Simulation summary

formula  symmetry  system  theory  result  experimental value
NbWTi2C4  R3m  -  r2SCAN  density 8.340 g/cm³; mean distance to the nearest neighbour 2.178 Å; lattice constant a 3.092 Å; lattice constant c 30.34 Å; mean distance from the Nb site to its 6 nearest neighbours 2.218 Å  -
NbO  Pm-3m  +3% biaxial strain in the (110) plane  r2SCAN  density 6.955 g/cm³; mean distance to the nearest neighbour 2.120 Å; shortest distance from O to its first shell of neighbours 2.120 Å; longest distance from O to its first shell of neighbours 2.172 Å; strain normal to the (110) plane -2.030 %  unstrained NbO (Pm-3m): density = 7.3 g/cm³ (X-ray)
Ir4Ga3Si  P4/mmm  -  PBEsol  density 15.28 g/cm³; mean distance to the nearest neighbour 2.579 Å; lattice constant a 2.873 Å; lattice constant c 13.25 Å; mean distance from the Si site to its 8 nearest neighbours 2.510 Å  -
ZrNb₂Si₆  C222  -  r2SCAN  density 5.415 g/cm³; mean distance to the nearest neighbour 2.596 Å; lattice constant a 4.884 Å; lattice constant b 8.383 Å; lattice constant c 6.675 Å; mean distance from the Nb site to its 10 nearest neighbours 2.738 Å  -
LaInCN₂O₂  P3m1  -  r2SCAN  density 5.278 g/cm³; mean distance to the nearest neighbour 1.819 Å; lattice constant a 3.767 Å; lattice constant c 8.339 Å; mean distance from the In site to its 4 nearest neighbours 2.246 Å  -
LaPt₄Ag  F4̄3m  -  r2SCAN  density 15.31 g/cm³; mean distance to the nearest neighbour 2.846 Å; lattice constant a 7.638 Å; mean distance from the La site to its 16 nearest neighbours 3.203 Å  -
Sc₄IrPd₃  P4/mmm  -  r2SCAN  density 8.192 g/cm³; mean distance to the nearest neighbour 2.825 Å; lattice constant a 3.232 Å; lattice constant c 13.41 Å; mean distance from the Ir site to its 8 nearest neighbours 2.803 Å  -
Rb2P3N3  Fmmm  -  r2SCAN  density 2.496 g/cm³; mean distance to the nearest neighbour 1.985 Å; lattice constant a 7.723 Å; lattice constant b 9.538 Å; lattice constant c 11.05 Å; mean distance from N to its nearest neighbour 1.534 Å  -
LaAg4In  Cmmm  -  r2SCAN  density 8.644 g/cm³; mean distance to the nearest neighbour 2.909 Å; lattice constant a 5.644 Å; lattice constant b 9.873 Å; lattice constant c 4.724 Å; mean distance from the Ag site to its first shell of neighbours 2.963 Å  -
Li₂HgPbTe₄  I4̄2m  -  r2SCAN  density 5.729 g/cm³; mean distance to the nearest neighbour 2.768 Å; lattice constant a 6.488 Å; lattice constant c 12.84 Å; mean distance from Li to its 4 nearest neighbours 2.734 Å  -
In₆N₂P₂SbAs  P1  -  r2SCAN  density 5.746 g/cm³; mean distance to the nearest neighbour 2.336 Å; lattice constant a 6.974 Å; lattice constant b 6.976 Å; lattice constant c 7.052 Å; mean distance from the In site to its first shell of neighbours 2.234 Å  -
CoGe2  P-62m  -  r2SCAN  density 8.017 g/cm³; mean distance to the nearest neighbour 2.443 Å; lattice constant a 6.506 Å; lattice constant c 3.461 Å; mean distance from the Ge site to its first shell of neighbours 2.788 Å  CoGe2 (face-centered orthorhombic): density = 7.5 g/cm³